Computed values

HfO2 [Pca21], interstitial H, charge +1, C1 symmetry
functional: PBEsol at r2SCAN's lattice
bond length r(H–O) in the defect centre: 0.992 angstrom
H...O separation between the hydrogen of the defect and the closest acceptor it points towards: 1.918 angstrom

alpha-quartz silicon dioxide [P3_221], interstitial oxygen paired with the hydrogen interstitial, defect charge -1, C1 point symmetry
functional: r2SCAN
bond length r(H–O) in the defect centre: 0.957 angstrom
H...O separation between the hydrogen of the defect and the closest acceptor it points towards: 2.127 angstrom
shortest O–Si bond length at the defect: 1.580 angstrom
total spin magnetic moment: 0 μ_B

α-aluminum oxide, hydrogen interstitial paired with aluminum-site calcium, defect charge +2, C1 point symmetry
functional: HSE06 at r2SCAN's lattice
bond length r(H–O) in the defect centre: 0.983 angstrom
H...O separation between the hydrogen of the defect and the closest acceptor it points towards: 1.772 angstrom

β-gallium(III) oxide [C2/m], hydrogen interstitial paired with gallium-site lithium, -1 charge state, 4-fold coordinated Ga site, Cs symmetry
functional: PBEsol at r2SCAN's lattice
bond length r(H–O) in the defect centre: 0.984 angstrom
H...O separation between the hydrogen of the defect and the closest acceptor it points towards: 2.206 angstrom
average Li–O bond length over 2 bonds to the defect Li: 1.809 angstrom

HZO [Pc], hydrogen interstitial paired with hafnium-site titanium, polar orthorhombic polymorph, Hf/Zr ordered in alternate (001) layers, net charge +1, local symmetry C1
functional: HSE06 at r2SCAN's lattice
bond length r(H–O) in the defect centre: 0.968 angstrom
H...O separation between the hydrogen of the defect and the closest acceptor it points towards: 2.105 angstrom

baddeleyite (zirconium dioxide), hydrogen interstitial paired with oxygen-site chlorine, q = +2, 3-coordinate O site, point group C1
functional: HSE06 at r2SCAN's lattice
bond length r(H–O) in the defect centre: 0.971 angstrom
H...O separation between the hydrogen of the defect and the closest acceptor it points towards: 1.939 angstrom